Computed values

HSE06+BSE predicts that HP1-silicon disulfide [P21/c] (+2.4% uniaxial strain along [010], other dimensions held) has an EB of the lowest-lying direct exciton of 0.816 eV, a first bright exciton energy EX of 4.000 eV and a BSE refractive index at 589 nm of 2.298. LAK predicts that FeNi2MgN [P4/mmm] has a DOS near EF (about ±0.2 eV) of 0.409 states/eV per atom, a spin polarization ratio near the Fermi energy of -37.85 % and a largest atomic spin magnetic moment of 2.761 μB.